compound & space group & system & theory & remark & result \\
\hline
an antiparallel bilayer of PtS2 sliding from AbC AcB to AbC BaC stacking & - & under a vertical pressure of 8 GPa, sites lettered from the bottom, anions in capitals & LDA & not checked against measurements & monolayer C11^2D 89.9 N/m; monolayer C12^2D 24.9 N/m \\
atomic Si adsorbed on Si-terminated tetragonal MoSi2(112) precovered with 16.9 Si per nm² & - & 1.24 nm² of surface per periodic cell & rev-vdW-DF2 & this method missed its lab check on clean surfaces; the surface itself rearranges; the layer rearranges into a lower form than its reference & ΔE_form (ref. SiH₄(g) and H₂(g)) -0.10 eV; E_ads − E_ads(clean surface), positive if weaker 0.08 eV \\
wurtzite-type AlN with magnesium substituted on 16.7% and hafnium on 16.7% of the cation sites & - & (0001) film, -3% biaxial strain, one Al₃₂Mg₈Hf₈N₄₈ SQS & GGA-PBEsol & the same calculation in r2SCAN+rVV10 missed its lab check & electromechanical coupling coefficient k_t² 7.5 % \\
atomic S adsorbed on α-cristobalite SiO2(101) with 2.4 OSiMe3 and 2.4 OH per nm² & - & 0.61/nm² coverage & r2SCAN+rVV10 & not checked against measurements; distant slab atoms move, so it may depend on the cell's size; one of several forms of this termination; at best metastable, as a reacted form is lower in r2SCAN+rVV10 & adsorption energy, negative when adsorption is favourable -0.66 eV \\
[TiO(OH)₄]²⁻(aq) + C₃H₄O₄(aq) ⇌ [TiO(C₃H₂O₄)(OH)₂]²⁻(aq) + 2 H₂O & - & ligand, in any protonation state: malonate & LC-ωPBE-D3(BJ)/SMD//B3LYP-D4 with no outer waters & not checked against measurements, and ωB97M-V/SMD's mean absolute error on binding constants is 8.1 log units & base-10 logarithm of the equilibrium constant at 25 °C 21.9 \\
Mo(C₆H₆)(CO)₂* → Mo(CO)₂* + C₆H₆* on Mo(110) & - & - & RPBE//rev-vdW-DF2 & a much lower path may exist; DFT didn't follow the whole path & transition-state energy relative to the adsorbed reactant 2.90 eV \\
InGaZnO₄ in the amorphous phase & - & O atom (bonded to 2 In, 1 Ga and 1 Zn; 3.74 Å from the defect) at an O vacancy (charge +2; the missing O was bonded to 1 In, 1 Ga and 1 Zn; nearest metals In at 2.1 Å, Ga at 2.3 Å, Zn at 2.4 Å, In at 3.0 Å and In at 3.4 Å) & r²SCAN & such values missed their lab check; a learned potential made the glass & C_Q(¹⁷O) -2.20 MHz; quadrupolar asymmetry parameter ηQ 0.80 \\
amorphous SiBCN containing 8 atomic percent hydrogen (modeled as Si₂₈B₂₄N₅₄C₈H₁₀) & - & reaction B-C + H2O → B-OH + H-C of one molecule with one B-C bond, at a representative 1.6 Å B–C bond, with the attacked B coordinated by 2 N and 1 C, and the leaving C by 4 B at 108°, 118° and 119° to that bond & r2SCAN+rVV10 & barely checked against measurements; the glass is a bond-switching model; this glass's gap and easiest reactions may be those of defects; probably about 0.2 eV too low, to judge by coupled cluster on molecules & barrier height ΔE‡ relative to the infinitely separated molecule and glass 1.11 eV; reaction barrier measured from the molecule's most stable state beside the bond 1.68 eV \\
V_O defect in the interface region of a-Al₂O₃ on a-InGaZnO₄ & - & at a depth of 1.6 Å in amorphous InGaZnO₄ from interface 2 & HSE & one site in one model; a metastable level; the glass itself may hold the carrier; includes a wider rearrangement of the stack; this method missed its lab check & (+1/0) charge transition level above the VBM of amorphous InGaZnO₄ 2.23 eV \\
gas-phase dissociative electron attachment e⁻ + SeMe(SiH3) → Se(SiH3) + CH3⁻ & - & - & CCSD(T)//ωB97X-D3(BJ) & not checked against measurements & thermochemical threshold Eth(0 K) 2.58 eV \\
single lead adatom on a suspended hexagonal SiO₂ bilayer without defects & - & - & RPBE on r2SCAN+rVV10 geometries & not checked against measurements & through-sheet diffusion barrier from where the atom lands 2.71 eV \\
wurtzite AlN & P63mc & Mg on Al's site, charge 0, spin 1/2, about C3v symmetry, nucleus: Al with 4 N at 1.84 to 1.91 Å, 3.78 Å from the atom with the most spin, mean of 6 alike & PBEsol on HSE06 geometries & the isotropic part lacks core polarization & a_iso(²⁷Al) -2.36 MHz; ²⁷Al anisotropic hyperfine constant b (A∥ = a + 2b) 0.17 MHz \\
amorphous mixed oxide of indium, gallium and zinc in the atomic proportions 10:1:1 & - & O atom (neighbours In at 2.09 Å (which has 5 O), In at 2.15 Å (5 O), In at 2.31 Å (5 O), In at 2.51 Å (5 O); 2.47 Å from the defect) at an O vacancy (charge +2; the missing O was bonded to 4 In; nearest metals In at 2.2 Å, In at 2.5 Å, In at 2.6 Å, In at 2.6 Å and In at 3.7 Å) & LAK ΔSCF on r2SCAN geometries & not checked against measurements; a learned potential made the glass; without the cell's charged background, about 0.2 eV higher per unit of positive charge & ΔEB(O 1s) with respect to the pristine-film O average 0.54 eV \\
interstitial F in amorphous In-Ga-Zn oxide (In:Ga:Zn = 2:1:2) & - & mean over sites, Fermi level at the conduction band minimum, against ½F2 & DD-PBE0 & a learned potential made the glass; not checked against measurements & ΔEf (charge -1) -3.26 eV \\
pair of neutral Ti and Zr atoms in vacuum & - & lowest electronic state found, relative to the separated-atom limit & scalar-relativistic LDA & not checked against measurements & interatomic potential at 2 Å -4.598 eV \\
amorphous mixed oxide of indium, gallium and zinc in the atomic proportions 2:1:1 & - & In atom (bonded to 6 O; 3.97 Å from the defect) at an O vacancy (charge 0; the missing O was bonded to 1 In, 1 Ga and 1 Zn; nearest metals Zn at 1.5 Å, Ga at 1.7 Å, In at 2.1 Å, Ga at 2.9 Å and Zn at 3.5 Å) & r²SCAN & such values missed their lab check, which had only other elements; a learned potential made the glass & ¹¹⁵In quadrupolar coupling constant C_Q 209 MHz; quadrupolar asymmetry parameter ηQ 0.45 \\